First-principles data

Crystal	Symmetry	Case	Method	Result
CSi₉	#82	+1.5% shear strain between [100] and [001]	GGA-PBEsol	strain energy 1.098 meV per atom; shear stress 1.334 GPa
BiAgO₂	#99	-	HSE06@PBE	computed minimum vertical band gap 1.571 eV
ordered PtSi₀.₅Ge₀.₅	#26	-	GGA-PBE	atomic volume 16.2 Å³/atom
zinc aluminate spinel	#227	+2.25% uniaxial strain along [111], other dimensions held	GGA-PBEsol	⟨dNN⟩ 1.938 angstrom; shortest Al–neighbor distance in the first coordination shell 1.928 angstrom; distance from Al to its farthest first-shell neighbor 1.941 angstrom